First-principles data

[r2SCAN] non-crystalline Ga2O3, Ga atom (bonded to 4 O; 3.84 Å from the defect) at an O vacancy holding one H (charge -1; as H on metal; the missing O was bonded to 3 Ga; nearest metals Ga at 1.8 Å, Ga at 1.9 Å, Ga at 2.4 Å, Ga at 3.3 Å and Ga at 3.6 Å) (remark: not checked against measurements; a learned potential made the glass; metals trap two of the electrons, and in HSE06 such forms are almost never as stable as charge +1; without the cell's charged background, about 0.2 eV higher per unit of positive charge; with the core hole its sign may differ): initial-state Ga 1s binding-energy shift (relative to its element's mean in the defect-free film) = -0.19 eV, initial-state Ga 1s binding-energy shift (relative to the same atom without the defect) = -0.40 eV
[r2SCAN] amorphous InGaZnO4 (cooled at 270 K/ps), Ga atom (bonded to 4 O; 3.62 Å from the defect) at an O vacancy holding one H (charge -1; as H on metal; the missing O was bonded to 2 In, 1 Ga and 1 Zn; nearest metals In at 1.9 Å, Ga at 1.9 Å, Zn at 2.0 Å, In at 2.7 Å and Ga at 3.6 Å) (remark: not checked against measurements; a learned potential made the glass; it may ionize in a larger cell; metals trap two of the electrons, and in HSE06 such forms are almost never as stable as charge +1; without the cell's charged background, about 0.2 eV higher per unit of positive charge; with the core hole its sign may differ): initial-state Ga 1s binding-energy shift (relative to its element's mean in the defect-free film) = 0.09 eV, initial-state Ga 1s binding-energy shift (relative to the same atom without the defect) = 0.00 eV
[r2SCAN] amorphous multicomponent oxide with In, Ga and Zn cations in a mole ratio of 1:1:2, Ga atom (neighbours O at 1.83, 1.84 and 1.85 Å; H at 1.62 Å; nearest metal Ga at 3.08 Å; 1.62 Å from the defect) at an O vacancy holding one H (charge -1; as H on metal; the missing O was bonded to 2 Ga and 1 Zn; nearest metals In at 1.8 Å, Zn at 2.1 Å, Ga at 2.7 Å, In at 3.0 Å and Ga at 3.1 Å) (remark: not checked against measurements; a learned potential made the glass; it may ionize in a larger cell; metals trap two of the electrons, and in HSE06 such forms are almost never as stable as charge +1; without the cell's charged background, about 0.2 eV higher per unit of positive charge; with the core hole its sign may differ): initial-state Ga 1s binding-energy shift (relative to its element's mean in the defect-free film) = 0.00 eV, initial-state Ga 1s binding-energy shift (relative to the same atom without the defect) = 0.36 eV
[r2SCAN] amorphous In-Ga oxide (In:Ga = 1:2), Ga atom (bonded to 4 O; to 5 O without the defect; 2.25 Å from the defect) at an O vacancy holding one H (charge -1; as H on metal; the missing O was bonded to 4 Ga; nearest metals Ga at 1.7 Å, Ga at 2.0 Å, Ga at 2.2 Å, Ga at 2.2 Å and Ga at 3.3 Å) (remark: not checked against measurements; a learned potential made the glass; it may ionize in a larger cell; metals trap two of the electrons, and in HSE06 such forms are almost never as stable as charge +1; without the cell's charged background, about 0.2 eV higher per unit of positive charge; with the core hole its sign may differ): initial-state Ga 1s binding-energy shift (relative to its element's mean in the defect-free film) = 0.16 eV, initial-state Ga 1s binding-energy shift (relative to the same atom without the defect) = 0.46 eV
[r2SCAN] amorphous multicomponent oxide with In, Ga and Zn cations in a mole ratio of 1:3:2, Ga atom (bonded to 4 O; 3.42 Å from the defect) at interstitial H (charge -1; as H on metal; nearest metals In at 1.8 Å, Zn at 2.0 Å, In at 2.8 Å, Ga at 2.9 Å and Zn at 3.2 Å) (remark: not checked against measurements; a learned potential made the glass; usually not the lowest form at this charge; without the cell's charged background, about 0.2 eV higher per unit of positive charge; with the core hole its sign may differ): initial-state Ga 1s binding-energy shift (relative to its element's mean in the defect-free film) = 0.11 eV, initial-state Ga 1s binding-energy shift (relative to the same atom without the defect) = -0.07 eV
[r2SCAN] amorphous In-Ga-Zn oxide (In:Ga:Zn = 1:4:1), Ga atom (bonded to 4 O; 3.77 Å from the defect) at an O vacancy holding one H (charge +1; as H on metal; the missing O was bonded to 1 In and 2 Ga; nearest metals Ga at 1.9 Å, In at 2.5 Å, Ga at 2.9 Å, Ga at 2.9 Å and Ga at 3.3 Å) (remark: not checked against measurements; a learned potential made the glass; without the cell's charged background, about 0.2 eV higher per unit of positive charge; with the core hole its sign may differ): initial-state Ga 1s binding-energy shift (relative to its element's mean in the defect-free film) = 0.37 eV, initial-state Ga 1s binding-energy shift (relative to the same atom without the defect) = 0.05 eV
[r2SCAN] amorphous In-Ga-O with In:Ga = 1:1, Ga atom (bonded to 4 O; to 5 O without the defect; 2.72 Å from the defect) at an O vacancy (charge 0; the missing O was bonded to 1 In and 3 Ga; nearest metals In at 1.5 Å, Ga at 1.6 Å, Ga at 2.7 Å, Ga at 2.7 Å and Ga at 3.1 Å) (remark: not checked against measurements; a learned potential made the glass; includes a lasting rearrangement of the glass; with the core hole its sign may differ): initial-state Ga 1s binding-energy shift (relative to its element's mean in the defect-free film) = 0.19 eV, initial-state Ga 1s binding-energy shift (relative to the same atom without the defect) = 0.07 eV
[r2SCAN] amorphous multicomponent oxide with In, Ga and Zn cations in a mole ratio of 5:1:6, Ga atom (bonded to 4 O; 3.30 Å from the defect) at interstitial H (charge -1; as a hydroxyl; nearest metals Zn at 2.4 Å, Zn at 2.5 Å, In at 2.6 Å, In at 2.6 Å and In at 3.1 Å) (remark: not checked against measurements; a learned potential made the glass; it may ionize in a larger cell; metals trap two of the electrons, and in HSE06 such forms are almost never as stable as charge +1; includes a lasting rearrangement of the glass; without the cell's charged background, about 0.2 eV higher per unit of positive charge; with the core hole its sign may differ): initial-state Ga 1s binding-energy shift (relative to its element's mean in the defect-free film) = 0.07 eV, initial-state Ga 1s binding-energy shift (relative to the same atom without the defect) = 0.03 eV
[r2SCAN] amorphous multicomponent oxide with In, Ga and Zn cations in a mole ratio of 1:3:6, Ga atom (bonded to 4 O; 2.78 Å from the defect) at an O vacancy (charge +2; the missing O was bonded to 1 Ga and 2 Zn; nearest metals Zn at 1.9 Å, Ga at 2.4 Å, Zn at 2.5 Å, Ga at 2.8 Å and Zn at 3.6 Å) (remark: not checked against measurements; a learned potential made the glass; without the cell's charged background, about 0.2 eV higher per unit of positive charge; with the core hole its sign may differ): initial-state Ga 1s binding-energy shift (relative to its element's mean in the defect-free film) = 0.15 eV, initial-state Ga 1s binding-energy shift (relative to the same atom without the defect) = 0.01 eV
[r2SCAN] amorphous multicomponent oxide with In, Ga and Zn cations in a mole ratio of 4:2:3, Ga atom (bonded to 4 O; 3.74 Å from the defect) at interstitial H (charge -1; as a hydroxyl; nearest metals Zn at 2.6 Å, In at 2.6 Å, In at 2.7 Å, Ga at 2.8 Å and Ga at 3.1 Å) (remark: not checked against measurements; a learned potential made the glass; it may ionize in a larger cell; metals trap two of the electrons, and in HSE06 such forms are almost never as stable as charge +1; without the cell's charged background, about 0.2 eV higher per unit of positive charge; with the core hole its sign may differ): initial-state Ga 1s binding-energy shift (relative to its element's mean in the defect-free film) = 0.17 eV, initial-state Ga 1s binding-energy shift (relative to the same atom without the defect) = -0.04 eV
[r2SCAN] amorphous multicomponent oxide with In, Ga and Zn cations in a mole ratio of 3:2:1, Ga atom (bonded to 4 O; 3.25 Å from the defect) at an O vacancy holding one H (charge -1; as H on metal; the missing O was bonded to 2 In and 1 Zn; nearest metals In at 2.0 Å, Zn at 2.3 Å, In at 2.5 Å, Ga at 2.8 Å and Ga at 3.4 Å) (remark: not checked against measurements; a learned potential made the glass; it may ionize in a larger cell; metals trap two of the electrons, and in HSE06 such forms are almost never as stable as charge +1; without the cell's charged background, about 0.2 eV higher per unit of positive charge; with the core hole its sign may differ): initial-state Ga 1s binding-energy shift (relative to its element's mean in the defect-free film) = -0.34 eV, initial-state Ga 1s binding-energy shift (relative to the same atom without the defect) = 0.32 eV
[r2SCAN] amorphous Ga-Zn-O with Ga:Zn = 2:1, Ga atom (bonded to 4 O; 2.36 Å from the defect) at an O vacancy holding one H (charge -1; as H on metal; the missing O was bonded to 3 Ga; nearest metals Ga at 1.8 Å, Ga at 2.4 Å, Ga at 2.5 Å, Ga at 2.6 Å and Zn at 3.0 Å) (remark: not checked against measurements; a learned potential made the glass; metals trap two of the electrons, and in HSE06 such forms are almost never as stable as charge +1; without the cell's charged background, about 0.2 eV higher per unit of positive charge; with the core hole its sign may differ): initial-state Ga 1s binding-energy shift (relative to its element's mean in the defect-free film) = -0.23 eV, initial-state Ga 1s binding-energy shift (relative to the same atom without the defect) = 0.08 eV
[r2SCAN] amorphous multicomponent oxide with In, Ga and Zn cations in a mole ratio of 2:2:1, Ga atom (with a share of the trapped electrons; neighbours O at 1.83, 1.92 and 1.93 Å; nearest metal In at 2.58 Å; 2.47 Å from the defect) at interstitial H (charge -1; as a hydroxyl; nearest metals Zn at 2.4 Å, Ga at 2.5 Å, In at 2.5 Å, In at 3.0 Å and Ga at 3.2 Å) (remark: not checked against measurements; a learned potential made the glass; it may ionize in a larger cell; metals trap two of the electrons, and in HSE06 such forms are almost never as stable as charge +1; without the cell's charged background, about 0.2 eV higher per unit of positive charge; with the core hole its sign may differ): initial-state Ga 1s binding-energy shift (relative to its element's mean in the defect-free film) = 0.00 eV, initial-state Ga 1s binding-energy shift (relative to the same atom without the defect) = 0.03 eV
[r2SCAN] amorphous In-Ga-Zn oxide (In:Ga:Zn = 2:1:1), Ga atom (bonded to 5 O; 3.89 Å from the defect) at an O vacancy holding two H (charge 0; as two H on metals; the missing O was bonded to 3 In and 1 Zn; nearest metals In at 2.0 Å, In at 2.2 Å, In at 2.3 Å, Zn at 3.1 Å and Ga at 3.6 Å) (remark: not checked against measurements; a learned potential made the glass; with the core hole its sign may differ): initial-state Ga 1s binding-energy shift (relative to its element's mean in the defect-free film) = 0.30 eV, initial-state Ga 1s binding-energy shift (relative to the same atom without the defect) = 0.09 eV